Calculated properties

crystal  symmetry  theory  electron effective mass [m0]
CdZn5SSe5  P3m1  r²SCAN  0.13